Computed values

Σ75 (7-51)[11-2] symmetric tilt grain boundary in fcc Cu by DFT-PBEsol (remark: the same calculation in r2SCAN missed its lab check) → grain boundary energy 0.738 J/m²
the (103) twin boundary in MnP-type NiSi by DFT-PBEsol (remark: not checked against measurements; a lower structure may exist) → grain boundary energy 0.765 J/m²
rock-salt MgO Σ3 (11-1)/(-1-15)[1-10] asymmetric tilt grain boundary by DFT-HSE06 (remark: not checked against measurements) → grain boundary energy 2.476 J/m²
Σ43 (335)[1-10] symmetric tilt grain boundary in rock-salt TiN by DFT-r2SCAN (remark: not checked against measurements) → grain boundary energy 2.582 J/m², excess volume per area 0.38 Å
the asymmetric 33.6° grain boundary (-2 -13 5)/(-3 -3 2) (Σ33) in CsCl-type RhAl by DFT-PBEsol (remark: not checked against measurements) → grain boundary energy 1.63 J/m²
the (31-43) twin boundary in WC-type WC by DFT-r2SCAN (remark: not checked against measurements) → grain boundary energy 3.617 J/m², excess volume per area 0.24 Å
Σ55 (756)[11-2] symmetric tilt grain boundary in fcc Ir by RPBE (remark: the same calculation in r2SCAN missed its lab check) → grain boundary energy 1.410 J/m²
the (10-14) twin boundary in WC-type TaN by DFT-r2SCAN (remark: not checked against measurements; a lower structure may exist) → grain boundary energy 2.403 J/m², excess volume per area 0.26 Å
asymmetric 50.1° grain boundary (2 -3 0)/(-2 8 -7) (Σ39) in CsCl-type RuAl by DFT-r2SCAN (remark: not checked against measurements) → grain boundary energy 1.76 J/m²
the Σ7 (111) twist grain boundary in fcc Rh by RPBE (remark: the same calculation in r2SCAN missed its lab check) → grain boundary energy 0.608 J/m²
Σ17(334) symmetric grain boundary with a [1-10] tilt axis in FCC Ag by DFT-r2SCAN (remark: this method missed its lab check; a lower structure may exist; may depend on the cell's size) → grain boundary energy 0.338 J/m², excess volume per area 0.11 Å
symmetric tilt grain boundary (102)[010] of C11b-type WSi2 by DFT-r2SCAN (remark: not checked against measurements; a lower structure may exist) → grain boundary energy 1.955 J/m², excess volume per area 0.40 Å
(22-47)[1-100] STGB in hcp Ru by DFT-PBEsol (remark: the same calculation in r2SCAN missed its lab check) → grain boundary energy 2.267 J/m²
Σ17 (223)[1-10] symmetric tilt grain boundary in L12 Al3Sc by DFT-r2SCAN (remark: not checked against measurements) → grain boundary energy 0.82 J/m², excess volume per area 0.25 Å
asymmetric Σ3 (110)/(114) [1-10] tilt boundary in diamond-cubic silicon by DFT-HSE06 (remark: not checked against measurements; may depend on the cell's size) → grain boundary energy 0.464 J/m²
(11-26)[1-100] STGB in hcp Zr by DFT-r2SCAN (remark: this method missed its lab check; r2SCAN puts another bulk phase lower; a lower structure may exist; may depend on the cell's size) → grain boundary energy 0.625 J/m², excess volume per area 0.15 Å